Computed values

Calculations on monoclinic Y₈CoAgAu (space group Cm, monoclinic) with MS-B86bl yield a computed band gap E_g of 0.0 eV. With BEEF-vdW, we obtain for orthorhombic TaVCuPtPd₁₂ (space group Immm, orthorhombic) a D(E) averaged from about 0.4 eV below to about 0.4 eV above E_F of 0.885 states/eV per atom. Calculations on a neutral Hf-on-Fe antisite in HfFeIn5 (space group Pmmm) (28-atom cell) with r²SCAN+rVV10 yield a D(E) averaged from about 0.4 eV below to about 0.4 eV above E_F of 0.454 states/eV per atom, a spin polarization around the Fermi energy of -8.54 %, a total magnetic moment per cell of 2.362 Bohr magnetons and a highest spin magnetic moment among all atomic sites of 2.469 Bohr magnetons. Calculations on a neutral H interstitial in NaSrLaF6 (space group P3) (27-atom cell) with PBEsol0 yield a computed largest E_g near the Fermi energy of 6.104 eV, a computed HOMO-LUMO gap of 6.104 eV, a total magnetic moment per cell of 1 Bohr magnetons and a highest spin magnetic moment among all atomic sites of 0.764 Bohr magnetons. Calculations on a (100) film of Nb8V2Mo (about 8 Å thick (on the ordered crystal's own axes)) with mBEEF yield a D(E) averaged from about 0.2 eV below to about 0.2 eV above E_F of 1.281 states/eV per atom. With sX-LDA, we obtain for the (11-20) surface of AcTlSe2 (space group R-3m) (4.5 Å film) (remark: doubtful: it includes the strain energy of another functional's geometry) a surface energy per unit area of 0.5 J/m2. Calculations on the (100) surface of Fe3Ir (space group Pmmn) (6.0 Å film) with HSE06 yield a spin polarization around the Fermi energy of -32.44 % and a highest spin magnetic moment among all atomic sites of 3.300 Bohr magnetons. Calculations on MgMnAu2 (space group P4/mmm) with GGA-PBEsol yield a volume per atom of 16 Å3/atom. Calculations on the (100) face of orthorhombic Ta₅Pt (space group Cmmm, orthorhombic) (10.0 Å film) with GGA-PBEsol yield a surface energy per unit area of 3.1 J/m2. Calculations on neutral H in an interstitial position (Hᵢ) in monoclinic Sn₂Ge₅C (space group Pm, monoclinic) (32-atom cell) with r²SCAN (remark: doubtful: a reported test of magnetic order or of stability may not show what is said of it) yield a largest host-atom relaxation distance of 1.258 angstrom. With GAM, we obtain for the (010) face of monoclinic VTaO₄ (space group P2₁/c, monoclinic) (7.0 Å film) a net magnetic moment μ of 0.3 μB/atom. Calculations on the (100) face of tetragonal BaCdBiF (space group P4/nmm, tetragonal) (4.6 Å film) with HISS+SOC yield a CBM depth below vacuum of 2.8 eV. With GGA-PBEsol, we obtain for the (101) face of tetragonal Ta₂Al (space group I4/mcm, tetragonal) (9.9 Å film) a D(E) averaged from about 0.2 eV below to about 0.2 eV above E_F of 0.835 states/eV per atom. With r²SCAN+SOC, we obtain for a vanadium substitutional on Ta in cubic Ta₃W₅ (space group Im-3m, cubic) (1 in 12) (remark: doubtful: it includes the strain energy of another functional's geometry) an energy of substitution of 0.3 eV. Calculations on a neutral O-site vacancy (V_O) in rhombohedral AgNCO (space group R-3, rhombohedral) (24-atom cell) with r²SCAN50 yield a computed largest E_g near the Fermi energy of 7.082 eV and a computed HOMO-LUMO gap of 7.082 eV. Calculations on a Cl substitutional on I (Cl_I) in tetragonal SrAcO₂I (space group I4mm, tetragonal) (11.1% Cl) with HSE06 yield a computed largest E_g near the Fermi energy of 4.396 eV and a computed HOMO-LUMO gap of 4.396 eV. With GGA-PBEsol, we obtain for a neutral Ta vacancy in KTaO3 (space group Cmmm) (40-atom cell, from the pure elements) a ΔE_f of 13.7 eV. With HSE06, we obtain for the (110) face of cubic ScIrCoGa (space group F-43m, cubic) (10.7 Å film) a D(E) averaged from about 0.2 eV below to about 0.2 eV above E_F of 0.342 states/eV per atom and a highest spin magnetic moment among all atomic sites of 1.806 Bohr magnetons. Calculations on the (110) face of orthorhombic GaAl₂As₃ (space group Cmc2₁, orthorhombic) (12.0 Å film) with HSEsol yield a computed direct band gap of 2.214 eV. With GGA-PBEsol, we obtain for the (10-10) face of hexagonal Zn₃SeTe₂ (space group P6₃mc, hexagonal) (10.9 Å film) an E_vac − E_VBM of 5.2 eV. Calculations on hexagonal Sc₂AlN (space group P6₃/mmc, hexagonal) with LDA yield a D(E) averaged from about 0.4 eV below to about 0.4 eV above E_F of 0.591 states/eV per atom. Calculations on a S substitutional on O (S_O) (site 2 of 3) in orthorhombic Sr₃Hf₂O₇ (space group Ccce, orthorhombic) (1 in 14) with r²SCAN+D3(BJ) yield an energy of substitution of 2.2 eV. With vdW-DF-C09, we obtain for tetragonal SrRuZnP (space group P4/nmm, tetragonal) (remark: doubtful: it includes the strain energy of another functional's geometry) an enthalpy of formation of -0.6 eV atom⁻¹. Calculations on the (11-20) surface of HgInPSe (space group R3m) (6.3 Å film) with BEEF-vdW yield an E_vac − E_VBM of 5.6 eV. Calculations on the (100) surface of CsCuF3 (space group I4/mcm) (12.9 Å film) with r²SCAN+SOC (remark: doubtful: it includes the strain energy of another functional's geometry) yield a surface energy per unit area of 0.3 J/m2. Calculations on Cs2MgMnCl6 (space group I4/mmm) with HSE12 yield a computed largest E_g near the Fermi energy of 5.294 eV, a computed HOMO-LUMO gap of 5.294 eV and a highest spin magnetic moment among all atomic sites of 4.669 Bohr magnetons. Calculations on a Li substitutional on Zn (Li_Zn) (next to 6 La and 3 Mg) in trigonal MgLaZn (space group P31m, trigonal) (1 in 9) with optB88-vdW (remark: doubtful: it includes the strain energy of another functional's geometry) yield an energy of substitution of 1.0 eV. Calculations on the (311) face of L12 Ni₃Ge (4.3 Å film) with GGA-PBEsol yield a D(E) averaged from about 0.2 eV below to about 0.2 eV above E_F of 1.104 states/eV per atom. Calculations on Zr substituting for Ti (site 2 of 3) in Ti5Al2N3 (space group R-3m) (1 in 20) with PET-OMat-S (machine-learned potential) yield an energy of substitution of 0.5 eV. Calculations on an Ir substitutional on Ni (Ir_Ni) in rhombohedral nickel carbide (1 in 24) with r²SCAN yield an energy of substitution of 0.5 eV. Calculations on orthorhombic In₃PAs₂ (space group Imm2, orthorhombic) with SevenNet-0 (machine-learned potential) yield a θ_D from the mean sound velocity of 213.4 K. With HSE06, we obtain for an Ag substitutional on Mg (Ag_Mg) (next to 2 Al, 2 In and 8 Mg) in tetragonal Mg₆InAl (space group P4/mmm, tetragonal) (16.7% Ag) a D(E) averaged from about 0.4 eV below to about 0.4 eV above E_F of 0.345 states/eV per atom.